DFT results

r2SCAN+rVV10, averaged at 300 K predicts that trigonal Ca$_{2}$PbS$_{3}$ (space group #164) has a mean hole effective mass m$_{h}$* of 0.48 m0. r2SCAN+rVV10, averaged at 300 K gives monoclinic HgCd$_{3}$As$_{2}$Br$_{2}$ (space group #10) a mean hole effective mass m$_{h}$* of 0.43 m0.